compound & symmetry & theory & result \\
\hline
KHC$_{2}$O$_{4}$ & P2$_{1}$/c & r²SCAN+rVV10 & pressure coefficient of the band gap dE_g/dP -74.8 meV/GPa; calculated ∂E$_{g}$/∂(ln V) 1.51 eV; calculated volume deformation potential of the minimum direct band gap 1.60 eV; modulus of hydrostatic compression 20.2 GPa \\
MoSiP$_{3}$O$_{11}$ & R$\bar{3}$c & r²SCAN+U & pressure coefficient of the band gap dE_g/dP 14.1 meV/GPa; calculated ∂E$_{g}$/∂(ln V) -0.62 eV; calculated volume deformation potential of the minimum direct band gap -0.60 eV; fractional change in magnetic moment per fractional change in volume -0.01; modulus of hydrostatic compression 43.9 GPa \\
AgIn2AsS2 & I-4m2 & r²SCAN+rVV10 & pressure coefficient of the band gap dE_g/dP 32.1 meV/GPa; calculated ∂E$_{g}$/∂(ln V) -1.97 eV; calculated volume deformation potential of the minimum direct band gap -1.97 eV; modulus of hydrostatic compression 61.2 GPa \\
ordered CuAlTe$_{0.5}$S$_{1.5}$ & C2 & r2SCAN & pressure coefficient of the band gap dE_g/dP 20.0 meV/GPa; calculated ∂E$_{g}$/∂(ln V) -1.53 eV; calculated volume deformation potential of the minimum direct band gap -1.53 eV; modulus of hydrostatic compression 76.8 GPa \\
InSbSe & Cm & r²SCAN+rVV10 & pressure coefficient of the band gap dE_g/dP -4.9 meV/GPa; calculated ∂E$_{g}$/∂(ln V) 0.15 eV; calculated volume deformation potential of the minimum direct band gap -0.66 eV; modulus of hydrostatic compression 31.0 GPa \\
ZrSnTe3 & Pnma & r²SCAN+rVV10 & pressure coefficient of the band gap dE_g/dP -56.2 meV/GPa; calculated ∂E$_{g}$/∂(ln V) 1.25 eV; calculated volume deformation potential of the minimum direct band gap 1.27 eV; modulus of hydrostatic compression 22.2 GPa \\
CaLaAsS & R3m & r²SCAN+rVV10 & pressure coefficient of the band gap dE_g/dP -45.8 meV/GPa; calculated ∂E$_{g}$/∂(ln V) 2.82 eV; calculated volume deformation potential of the minimum direct band gap 2.49 eV; modulus of hydrostatic compression 61.5 GPa \\
Mg$_{3}$PN & R$\bar{3}$c & r2SCAN & pressure coefficient of the band gap dE_g/dP -4.2 meV/GPa; calculated ∂E$_{g}$/∂(ln V) 0.41 eV; calculated volume deformation potential of the minimum direct band gap 0.41 eV; modulus of hydrostatic compression 97.4 GPa \\